Calculated properties

Crystal & Case & Functional & Closest Al(ads)–Co(surf) contact [Å] & Shortest adsorbate-surface Al-Al bond length [Å] & Closest I(ads)–Co(surf) contact [Å] & Closest I(ads)–Al(surf) contact [Å] & Maximum Al–I bond distance in the adsorbate [Å] \\
\hline
AlI$_{3}$* on Al/Co-terminated CoAl(110) precovered with 3.3 I*/nm² & 0.91 nm² cell & rev-vdW-DF2 & 2.27 & 3.03 & 2.62 & 3.00 & 3.00 \\